With HSE06 on r²SCAN geometries, we obtain for an In atom (neighbours O at 2.05, 2.09 and 2.09 Å; H at 1.85 and 2.01 Å; nearest metal In at 3.36 Å; 1.66 Å from the defect) at an O vacancy holding two H (charge 0; as two H on metals; the missing O was bonded to 3 In; nearest metals In at 1.7 Å, In at 2.3 Å, In at 2.3 Å, In at 3.1 Å and In at 3.6 Å) in amorphous oxide with a metal composition of In:Ga:Zn = 10:1:1 (remark: such values missed their lab check, which had only other elements; a learned potential made the glass; the sign means little, as η is near 1) a ¹¹⁵In NQCC (C_Q) of -131 MHz and a quadrupole asymmetry parameter η of 0.90.

With HSE06 on r²SCAN geometries, we obtain for an In atom (bonded to 4 O; to 5 O without the defect; 3.16 Å from the defect) at an O vacancy (charge +2; the missing O was bonded to 3 In and 1 Zn; nearest metals In at 2.4 Å, In at 2.6 Å, Zn at 2.8 Å, In at 3.2 Å and Zn at 3.3 Å) in amorphous InGaZnO4 of low density (5.24 g/cm³) (remark: such values missed their lab check, which had only other elements; a learned potential made the glass; includes a lasting rearrangement of the glass) a ¹¹⁵In NQCC (C_Q) of 220 MHz.

With r2SCAN, we obtain for an In atom (bonded to 5 O; 2.81 Å from the defect) at interstitial H (charge +1; as a hydroxyl; nearest metals In at 2.5 Å, In at 2.6 Å, In at 2.8 Å, In at 2.9 Å and In at 2.9 Å) in amorphous In-Ga oxide (In:Ga = 3:1) (remark: such values missed their lab check, which had only other elements; a learned potential made the glass) a ¹¹⁵In NQCC (C_Q) of 162 MHz and a quadrupole asymmetry parameter η of 0.23.

With LAK on r²SCAN geometries, we obtain for an In atom (bonded to 5 O; 3.66 Å from the defect) at an O vacancy holding one H (charge -1; as H on metal; the missing O was bonded to 1 In and 2 Ga; nearest metals Ga at 1.8 Å, In at 2.1 Å, Ga at 2.7 Å, In at 3.2 Å and Zn at 3.3 Å) in amorphous In-Ga-Zn oxide (In:Ga:Zn = 2:1:1) (remark: such values missed their lab check, which had only other elements; a learned potential made the glass; it may ionize in a larger cell; metals trap two of the electrons, and in HSE06 such forms are almost never as stable as charge +1; includes a lasting rearrangement of the glass) a ¹¹⁵In NQCC (C_Q) of 275 MHz.

Calculations on an In atom (bonded to 5 O at 2.06 to 2.30 Å) in amorphous indium zinc oxide with an atomic In:Zn ratio of 2:1 (defect-free, quenched sample 1) with r²SCAN with semicore states (remark: such values missed their lab check, which had only other elements; a learned potential made the glass) yield a ¹¹⁵In NQCC (C_Q) of 184 MHz.

Calculations on an In atom (bonded to 5 O at 2.08 to 2.24 Å) (the lower in coupling of 2 such) in a-In2O3 (defect-free, quenched sample 3) with LAK on r²SCAN geometries (remark: such values missed their lab check, which had only other elements; a learned potential made the glass) yield a ¹¹⁵In NQCC (C_Q) of 95 MHz.

Calculations on an In atom (bonded to 5 O; 3.31 Å from the defect) at an O vacancy holding one H (charge -1; as H on metal; the missing O was bonded to 3 In and 1 Zn; nearest metals Ga at 1.7 Å, In at 1.7 Å, In at 2.5 Å, In at 2.9 Å and Zn at 3.2 Å) in amorphous oxide with a metal composition of In:Ga:Zn = 4:1:1 with LAK on r²SCAN geometries (remark: such values missed their lab check, which had only other elements; a learned potential made the glass; metals trap two of the electrons, and in HSE06 such forms are almost never as stable as charge +1; the sign means little, as η is near 1) yield a ¹¹⁵In NQCC (C_Q) of -67 MHz.

With HSE06 on r²SCAN geometries, we obtain for an In atom (bonded to 6 O; 3.54 Å from the defect) at interstitial H (charge +1; as a hydroxyl; nearest metals In at 2.6 Å, In at 2.7 Å, In at 2.9 Å, In at 3.0 Å and In at 3.2 Å) in amorphous In-Zn oxide (In:Zn = 5:1) (remark: such values missed their lab check, which had only other elements; a learned potential made the glass) a ¹¹⁵In NQCC (C_Q) of 240 MHz.

With r2SCAN, we obtain for an In atom (bonded to 5 O at 2.03 to 2.25 Å) in amorphous oxide with a metal composition of In:Ga:Zn = 1:3:2 (defect-free, quenched sample 5) (remark: such values missed their lab check, which had only other elements; a learned potential made the glass) a ¹¹⁵In NQCC (C_Q) of -181 MHz and a quadrupole asymmetry parameter η of 0.79.

Calculations on an In atom (bonded to 6 O at 2.07 to 2.56 Å) in amorphous oxide with a metal composition of In:Ga:Zn = 2:1:2 (defect-free, quenched sample 1) with LAK on r²SCAN geometries (remark: such values missed their lab check, which had only other elements; a learned potential made the glass) yield a ¹¹⁵In NQCC (C_Q) of -224 MHz.

Calculations on an In atom (with a share of the trapped electrons; neighbours O at 2.24, 2.26, 2.29, 2.30 and 2.34 Å; nearest metal Ga at 2.61 Å; 2.34 Å from the defect) at interstitial H (charge -1; as a hydroxyl; nearest metals In at 2.3 Å, In at 2.4 Å, In at 2.4 Å, In at 2.8 Å and In at 2.9 Å) in amorphous In-Ga-Zn oxide (In:Ga:Zn = 3:1:2) with LAK on r²SCAN geometries (remark: such values missed their lab check, which had only other elements; a learned potential made the glass; it may ionize in a larger cell; metals trap two of the electrons, and in HSE06 such forms are almost never as stable as charge +1) yield a ¹¹⁵In NQCC (C_Q) of -196 MHz and a quadrupole asymmetry parameter η of 0.13.

Calculations on an In atom (bonded to 6 O at 2.04 to 2.29 Å) in amorphous oxide with a metal composition of In:Ga:Zn = 4:2:3 (defect-free, quenched sample 4) with LAK on r²SCAN geometries (remark: such values missed their lab check, which had only other elements; a learned potential made the glass) yield a ¹¹⁵In NQCC (C_Q) of -277 MHz.

Calculations on an In atom (bonded to 6 O; 3.74 Å from the defect) at an O vacancy holding two H (charge +2; as one H on metal and a hydroxyl; the missing O was bonded to 2 In and 2 Zn; nearest metals In at 2.0 Å, Zn at 2.2 Å, In at 2.4 Å, Zn at 2.7 Å and Zn at 3.1 Å) in amorphous oxide with a metal composition of In:Ga:Zn = 3:1:1 with HSE06 on r²SCAN geometries (remark: such values missed their lab check, which had only other elements; a learned potential made the glass) yield a ¹¹⁵In NQCC (C_Q) of -288 MHz.

With LAK on r²SCAN geometries, we obtain for an In atom (bonded to 5 O; 2.52 Å from the defect) at interstitial H (charge +1; as a hydroxyl; nearest metals In at 2.5 Å, In at 2.7 Å, In at 2.7 Å, Zn at 2.8 Å and Zn at 2.9 Å) in amorphous indium zinc oxide with an atomic In:Zn ratio of 1:1 (remark: such values missed their lab check, which had only other elements; a learned potential made the glass; includes a lasting rearrangement of the glass) a ¹¹⁵In NQCC (C_Q) of 137 MHz.

With r2SCAN, we obtain for an In atom (bonded to 5 O; to 6 O without the defect; 2.82 Å from the defect) at an O vacancy (charge +2; the missing O was bonded to 2 In and 2 Zn; nearest metals Zn at 2.3 Å, In at 2.6 Å, Zn at 2.8 Å, In at 2.8 Å and Ga at 3.1 Å) in amorphous oxide with a metal composition of In:Ga:Zn = 5:1:3 (remark: such values missed their lab check, which had only other elements; a learned potential made the glass; includes a lasting rearrangement of the glass; the sign means little, as η is near 1) a ¹¹⁵In NQCC (C_Q) of 170 MHz and a quadrupole asymmetry parameter η of 0.99.

Calculations on an In atom (bonded to 6 O at 2.10 to 2.31 Å) in amorphous indium gallium oxide with an atomic In:Ga ratio of 1:1 (defect-free, quenched sample 2) with r²SCAN with semicore states (remark: such values missed their lab check, which had only other elements; a learned potential made the glass) yield a ¹¹⁵In NQCC (C_Q) of 230 MHz.

With LAK on r²SCAN geometries, we obtain for an In atom (bonded to 6 O; to 5 O without the defect; 2.56 Å from the defect) at interstitial H (charge -1; as a hydroxyl; nearest metals Zn at 2.4 Å, Zn at 2.5 Å, In at 2.6 Å, In at 2.6 Å and In at 3.1 Å) in amorphous oxide with a metal composition of In:Ga:Zn = 5:1:6 (remark: such values missed their lab check, which had only other elements; a learned potential made the glass; it may ionize in a larger cell; metals trap two of the electrons, and in HSE06 such forms are almost never as stable as charge +1; includes a lasting rearrangement of the glass) a ¹¹⁵In NQCC (C_Q) of 105 MHz.

With HSE06 on r²SCAN geometries, we obtain for an In atom (bonded to 6 O; 3.83 Å from the defect) at an O vacancy holding one H (charge -1; as H on metal; the missing O was bonded to 1 Ga and 2 Zn; nearest metals Zn at 1.6 Å, Zn at 1.9 Å, Ga at 2.0 Å, Zn at 2.9 Å and Ga at 3.3 Å) in amorphous oxide with a metal composition of In:Ga:Zn = 1:1:2 (remark: such values missed their lab check, which had only other elements; a learned potential made the glass; it may ionize in a larger cell; metals trap two of the electrons, and in HSE06 such forms are almost never as stable as charge +1) a ¹¹⁵In NQCC (C_Q) of -170 MHz.